Calculated properties

At the vdW-DF-cx level, the (010) beta-NbNO surface (t_film = 7.5 Å) (remark: doubtful: it includes the strain energy of another functional's geometry) shows a surface energy of 3.16 J/m2.
According to PBE, the (112̄0) Ga₂NAs surface (P3m1, trigonal) (t_film = 3.6 Å) has a calculated band gap of 2.00 eV.